ωB97M-V/SMD//B3LYP-D4 with 12 explicit outer waters plus a DLPNO-CCSD(T) correction found without them predicts that [Pt(OH)4(H2O)2](aq) + C2H5NO2 ⇌ [Pt(C2H4NO2)(OH)3(H2O)](aq) + 2 H2O (ligand, in any protonation state: glycinate) (remark: not checked against measurements, and ωB97M-V/SMD's mean absolute error on binding constants is 2.5 log units) has a decadic logarithm of K_eq at 25 °C of 13.4.
PBE0-D3(BJ)/SMD//B3LYP-D4 with no outer waters gives the conversion of [Zr(OH)4(H2O)2] to [Zr(C3H7NO2)(OH)4(H2O)] in water with uptake of C3H7NO2 and release of H2O (ligand, in any protonation state: β-alaninate) (remark: not checked against measurements, and ωB97M-V/SMD's mean absolute error on binding constants is 9.3 log units) a decadic logarithm of K_eq at 25 °C of 3.4.
r²SCAN-D4/SMD//B3LYP-D4 with 12 explicit outer waters predicts that the conversion of [TeO(OH)2(H2O)2] to [Te(H3SiO4)(OH)3(H2O)] in water with uptake of H4SiO4 and release of H2O (ligand, in any protonation state: silicate) (remark: not checked against measurements, and ωB97M-V/SMD's mean absolute error on binding constants is 2.5 log units) has a decadic logarithm of K_eq at 25 °C of -1.9.
r²SCAN-D4/SMD//B3LYP-D4 with no outer waters predicts that [Zr(OH)4(H2O)2](aq) + C4H7NO4 ⇌ [Zr(C4H5NO4)(OH)2(H2O)2](aq) + 2 H2O (ligand, in any protonation state: iminodiacetate) (remark: not checked against measurements, and ωB97M-V/SMD's mean absolute error on binding constants is 9.3 log units) has a decadic logarithm of K_eq at 25 °C of 13.5.
r²SCAN-D4/SMD//B3LYP-D4 with no outer waters predicts that [Ta(C5H7O2)(OH)4](aq) + C5H8O2 ⇌ [TaO(C5H7O2)2(OH)](aq) + 2 H2O (ligand, in any protonation state: acetylacetonate) (remark: not checked against measurements, and ωB97M-V/SMD's mean absolute error on binding constants is 9.3 log units) has a decadic logarithm of K_eq at 25 °C of 2.9.
LC-ωPBE-D3(BJ)/SMD//B3LYP-D4 with no outer waters and a literature proton hydration energy gives the aqueous equilibrium [Sb(OH)3] + Br⁻ + H⁺ ⇌ [SbBr(OH)2(H2O)] (remark: not checked against measurements, and ωB97M-V/SMD's mean absolute error on binding constants is 9.3 log units) a decadic logarithm of K_eq at 25 °C of 4.9.
DLPNO-CCSD(T)/CBS//B3LYP-D4 plus ωB97M-V/SMD solvation with no outer waters gives the aqueous equilibrium [Si(C3H2O4)(OH)4]²⁻ + C3H4O4 ⇌ [Si(C3H2O4)2(OH)2]²⁻ + 2 H2O (ligand, in any protonation state: malonate) (remark: not checked against measurements, and ωB97M-V/SMD's mean absolute error on binding constants is 9.3 log units) a decadic logarithm of K_eq at 25 °C of 6.0.